Computed values

With vdW-DF-cx, we obtain for InCuMg₂Sr (I4mm) (remark: doubtful: it includes the strain energy of another functional's geometry) a formation energy of -0.18 eV per atom.